Simulation summary

Within PBEsol, Al$_{4}$Sb$_{3}$As [P$\bar{4}$3m] is found to have a K$_{0}$ of 58 GPa.

Within GFN1-xTB (tight binding), Al$_{2}$PAs [Pmn2$_{1}$] is found to have a K$_{0}$ of 69 GPa.

In$_{2}$Al$_{2}$As$_{3}$Sb [Amm2] was studied in PBEsol, where its K$_{0}$ equals 59 GPa.

NbWSi$_{4}$ [P$\bar{1}$] was studied in r²SCAN, where its K$_{0}$ equals 204 GPa.

wurtzite SiGe [P63mc] was studied in GFN1-xTB (tight binding), where its K$_{0}$ equals 76 GPa.

InW$_{3}$ [Fm$\bar{3}$m] was studied in PET-OMat-S (machine-learned potential), where its K$_{0}$ equals 224 GPa.

Within PBEsol, Co$_{2}$Cu [P$\bar{3}$m1] is found to have a K$_{0}$ of 207 GPa.

Ti2ZnSi [Pmmm] was studied in PET-OMat-S (machine-learned potential), where its K$_{0}$ equals 124 GPa.

SnPb$_{3}$S$_{4}$ [Pm$\bar{3}$m] was studied in SevenNet-0 (machine-learned potential), where its K$_{0}$ equals 50 GPa.

MgAl$_{3}$Si$_{8}$ [R$\bar{3}$m] was studied in PBEsol, where its K$_{0}$ equals 77 GPa.

Within MACE-MPA-0 (machine-learned potential), Al$_{5}$BO [C2] is found to have a K$_{0}$ of 62 GPa.

MgOsO$_{3}$ [R$\bar{3}$c] was studied in MACE-MPA-0 (machine-learned potential), where its K$_{0}$ equals 179 GPa.

Within PET-OMat-S (machine-learned potential), Si3C2Sn [P1] is found to have a K$_{0}$ of 121 GPa.

Within PBEsol, In$_{3}$GaP$_{4}$ [P$\bar{4}$3m] is found to have a K$_{0}$ of 71 GPa.

Within r²SCAN, SnGeSi6 [Cm] is found to have a K$_{0}$ of 84 GPa.

AlGa5P3As3 [Cm] was studied in GFN1-xTB (tight binding), where its K$_{0}$ equals 63 GPa.

InGa$_{2}$Al$_{2}$As$_{2}$P$_{3}$ [Cm] was studied in GFN1-xTB (tight binding), where its K$_{0}$ equals 68 GPa.

Within SevenNet-l3i5 (machine-learned potential), Sn$_{2}$GeSi [P3m1] is found to have a K$_{0}$ of 54 GPa.

Within PET-OMat-S (machine-learned potential), CoNiRuSi$_{6}$ [Imm2] is found to have a K$_{0}$ of 163 GPa.

Bi3FeNi2S8 [R-3m] was studied in PET-OMat-S (machine-learned potential), where its K$_{0}$ equals 57 GPa.

HfCoNiSi$_{2}$ [I$\bar{4}$m2] was studied in PBE, where its K$_{0}$ equals 177 GPa.

Within PET-OMAD-S+D3(BJ) (machine-learned potential), ZnCdS$_{2}$ [P$\bar{4}$m2] is found to have a K$_{0}$ of 73 GPa.

InGa$_{6}$As$_{2}$Sb$_{5}$ [R3m] was studied in PET-MAD-S 1.6 (machine-learned potential), where its K$_{0}$ equals 51 GPa.

BaSrRuO$_{4}$ [I4mm] was studied in MACE-MPA-0 (machine-learned potential), where its K$_{0}$ equals 103 GPa.